First-principles data

Within r2SCAN+rVV10, orthorhombic KGaSb$_4$ (Pnma, no. 62) is found to have a mean atomic volume of 32 A^3/atom.
Within r2SCAN+rVV10, K2NaSbS4 (I-42m) is found to have a mean atomic volume of 26 A^3/atom.